First-principles data

With PBEsol, we obtain for Na$_2$LiWO$_3$F$_3$ (R3) a volume per atom of 12.5 Å³ per atom.
Calculations on InGa$_2$BAs$_4$ (P$\bar{4}$m2) with MACE-MPA-0 (machine-learned potential) (remark: without LO-TO splitting) yield an ω$_{max}$(Γ) of 402 1/cm.